Calculated properties

compound & functional & remark & ΔE of reaction with adsorbates at infinite separation [eV] \\
\hline
surface reaction SiClI* → SiI* + Cl* on the Ni-terminated δ-Ni₂Si(100) surface (axes b < a < c) & r²SCAN+rVV10//rev-vdW-DF2 & not checked against measurements; an adsorbate has partly split; a bond is so stretched that an adsorbate may be little more than its pieces & 0.07 \\